Simulation summary

DFT-HSE06 run on spinel ZnGa2O4, W_{Zn}, 1 in 4 (remark: doubtful: the moment doesn't fit the electron count, so bands are partly filled on this k-mesh) finished: theoretical largest energy gap near the Fermi level = 3.290 eV, theoretical gap between the highest occupied and lowest unoccupied levels = 0.000 eV, net magnetic moment of the simulation cell (spin only) = 3.749 μ_B, highest spin moment of any atom = 2.558 μ_B
DFT-HSE06 run on wurtzite-stannite Cu2HgGeS4, In_{Hg}, 1 in 4 finished: theoretical largest energy gap near the Fermi level = 0.990 eV, theoretical gap between the highest occupied and lowest unoccupied levels = 0.000 eV [measured: undoped Cu2HgGeS4 (high-temperature orthorhombic, Pmn21): band gap 1.6 eV]